{"compound": "initially adsorbate-free anatase TiO2(001) with 5.5 × 10¹⁴ O atoms/cm² replaced, 2 F for each O", "system": "1.28 nm² slab cell", "method": "r2SCAN+rVV10", "remark": "from a provisional projection; the starting surface has a lower form", "arithmetic mean of the F-Ti ICOHP over added F atoms bonded to 1 Ti [eV]": -6.54, "mean ICOBI per F–Ti bond, added F with 1 Ti neighbours": 0.98}